DFT results

Sc$_{2}$HfGa$_{9}$ (P4/mmm, No. 123) was studied in DFT (r2SCAN), where its Fermi-level density of states g(E$_{F}$) in the presence of SOC equals 0.36 per eV per atom. F9Mo2O2Rb (P2/c) was studied in r2SCAN+rVV10 shifted to the HSE06 gap, where its RI at 589 nm (vibration direction 7° from a) equals 1.68, its refractive index for 589 nm light polarised parallel to the b-axis equals 1.70 and its principal refractive index at 589 nm (axis nearly normal to the ab plane) equals 1.80.